Calculated properties

PET-OMAD-S (machine-learned potential) predicts that ScPt7 [Fm-3m, #225] has a longitudinal speed of sound in a polycrystal of 4.259 km/s, a transverse speed of sound in a polycrystal of 2.028 km/s and an elastic Debye temperature of 274.2 K. DFT (r2SCAN) predicts that Co [R-3m, #166] has a longitudinal speed of sound in a polycrystal of 6.090 km/s, a transverse speed of sound in a polycrystal of 3.145 km/s and an elastic Debye temperature of 476.0 K. In experiments on Co (P63/mmc), the longitudinal speed of sound is 5.88 km/s (293 K) and the transverse speed of sound is 3000 m/s, or 3 km/s. In experiments on Co (phase not stated), the Debye temperature is 385 K (high-temperature value, from lattice heat capacity, experimental phonon density of states). DFT (PBEsol) predicts that CsKNaSb [P-3m1, #164] (remark: doubtful) has a longitudinal speed of sound in a polycrystal of 2.766 km/s, a transverse speed of sound in a polycrystal of 1.641 km/s and an elastic Debye temperature of 157.8 K. SevenNet-0 (machine-learned potential) gives Mo12Al3Ir [Fm-3, #202] a longitudinal speed of sound in a polycrystal of 5.984 km/s, a transverse speed of sound in a polycrystal of 2.891 km/s and an elastic Debye temperature of 387.7 K. DFT (PBEsol) predicts that LiNi2 [Pnma, #62] (in the MgNi2 lattice) has a longitudinal speed of sound in a polycrystal of 3.996 km/s, a transverse speed of sound in a polycrystal of 2.244 km/s and an elastic Debye temperature of 322.5 K. DFT (r2SCAN) gives LiMnBi [P4/nmm, #129] (remark: not the ground state) a longitudinal speed of sound in a polycrystal of 3.144 km/s, a transverse speed of sound in a polycrystal of 1.825 km/s and an elastic Debye temperature of 205.9 K. DFT-LDA gives FePt6Cu [P4/mmm, #123] a longitudinal speed of sound in a polycrystal of 4.641 km/s, a transverse speed of sound in a polycrystal of 2.293 km/s and an elastic Debye temperature of 318.7 K. DFT (PBEsol) predicts that TaTi3V6W2 [R-3m] (R-3m order with 50% unlike pairs) has a longitudinal speed of sound in a polycrystal of 5.193 km/s, a transverse speed of sound in a polycrystal of 2.164 km/s and an elastic Debye temperature of 295.6 K.